First-principles data

compound, case, theory, remark, initial-state O 1s core-level binding energy shift relative to the O average in the defect-free film [eV], "O 1s binding energy shift without final-state effects, relative to the same atom in the absence of the defect [eV]"
InGaZnO₄ in the amorphous state, "O atom (bonded to 2 Ga and 1 Zn; 2.68 Å from the defect) at an O vacancy holding two H (charge 0; as two H on metals; the missing O was bonded to 2 In, 1 Ga and 1 Zn; nearest metals In at 2.1 Å, Zn at 2.2 Å, Ga at 2.3 Å, In at 2.6 Å and Zn at 3.0 Å)", DFT-r2SCAN, not checked against measurements; a learned potential made the glass; with the core hole its sign may differ, 0.29, -0.31